First-principles data

GGA-PBE run on GeHfO4 (#65), (100) face, 13.1 Å thin film finished: electron affinity = 6.9 eV
PBE+D3 run on SnGeO4 (Cmmm) (remark: doubtful: it includes the strain energy of another functional's geometry) finished: energy of formation = -1.7 eV per atom
LDA run on IPZn2 (#160), isolated sheet, 2 layers thick finished: computed smallest direct gap = 0.877 eV
GGA-PBE run on GeSi2N4 (I-42d), B substituting for Si, 1 in 8 finished: net spin moment of the cell = 0.999 μB, largest spin moment on one atom = 0.124 μB
GGA-PBE run on AgSc, (110)-oriented film, t ≈ 7 Å, outermost Sc atoms replaced with Zn finished: work function = 4.1 eV
PBE+D3(BJ) run on Bi2SeTe2 (#160), isolated sheet, 2 layers thick (remark: doubtful) finished: electron affinity = 4.2 eV
PET-MAD-S 1.6 (machine-learned potential) run on Pb2SeTe (#99), (110) face, 12.7 Å thin film finished: surface energy = 0.1 J/m²
r²SCAN run on Ge5SiSn6 (#1) finished: lattice constant a = 4.322 Å, lattice constant b = 7.499 Å, lattice constant c = 11.41 Å
r²SCAN run on Hf2Ni3Si4 (#64), (110) face, 7.2 Å thin film finished: mean distance to the nearest neighbour = 2.358 Å, distance between the film's outermost nuclei = 6.458 Å, shortest distance between two atoms = 2.234 Å
HSEsol run on AgAlO2 (#194), neutral interstitial hydrogen atom, 32 atoms/cell finished: computed gap between filled and empty levels = 0.000 eV
r²SCAN run on La3Nb2O14Y3 (#5) finished: volume = 14 Å³ per atom
MACE-MPA-0 (machine-learned potential) run on pyrite-type OsS2 (#205), nitrogen substitutional on sulfur, 1 of 32 replaced finished: substitution energy = 3.1 eV